DFT results

α-cristobalite SiO2(101) surface with 4.9 single silanol groups per nm², band of the bend of CH bonded to two C and Ru (mixed with the C-C stretch of CH bonded to two C and Ru; the 4th highest in wavenumber of 5 such; 2 modes per cell) at the reacting site before the step O-Ru(C5H5)* + HCOOH → O-Ru(O2CH)* + CpH (earlier: RuCp2 binds at O-H and loses Cp as CpH), cell area 1.6 nm² | DFT (PBEsol) (remark: such values missed their lab check in r2SCAN+rVV10) | harmonic wavenumber (intensity-weighted mean) 972 cm-1